{"formula": "In2 La2 Sr1", "sg": "P4/mbm", "xc": "r2SCAN meta-GGA", "mean Bader charge (Sr) [e]": 1.03, "mean Bader charge (La) [e]": 1.15, "mean Bader charge (In) [e]": -1.67}
{"formula": "Mg2 Sn2 Sr1", "sg": "P2_1/m", "xc": "r2SCAN meta-GGA", "mean Bader charge (Sr) [e]": 1.39, "mean Bader charge (Mg) [e]": 1.45, "mean Bader charge (Sn) [e]": -2.15}
{"formula": "CsPBr3", "sg": "P-1", "xc": "r2SCAN+rVV10", "mean Bader charge (Cs) [e]": 0.84, "mean Bader charge (P) [e]": 0.60, "mean Bader charge (Br) [e]": -0.48}
{"formula": "La3SnO6", "sg": "Cmc21", "xc": "r2SCAN meta-GGA", "mean Bader charge (La) [e]": 2.13, "mean Bader charge (Sn) [e]": 1.78, "mean Bader charge (O) [e]": -1.36}
{"formula": "Pb(PF6)F", "sg": "P-1", "xc": "r2SCAN+rVV10", "mean Bader charge (Pb) [e]": 1.68, "mean Bader charge (P) [e]": 4.00, "mean Bader charge (F) [e]": -0.81}
{"formula": "B2 Ir1 Ta2", "sg": "Immm", "xc": "r2SCAN meta-GGA", "mean Bader charge (Ta) [e]": 1.42, "mean Bader charge (Ir) [e]": -1.29, "mean Bader charge (B) [e]": -0.77}
{"formula": "Au1 Ca1 Sr2", "sg": "Cmcm", "xc": "r2SCAN meta-GGA", "mean Bader charge (Sr) [e]": 1.07, "mean Bader charge (Ca) [e]": 0.49, "mean Bader charge (Au) [e]": -2.63}
{"formula": "I6 In1 K2 Na1", "sg": "R3", "xc": "r2SCAN+rVV10", "mean Bader charge (K) [e]": 0.85, "mean Bader charge (Na) [e]": 0.86, "mean Bader charge (In) [e]": 1.26, "mean Bader charge (I) [e]": -0.64}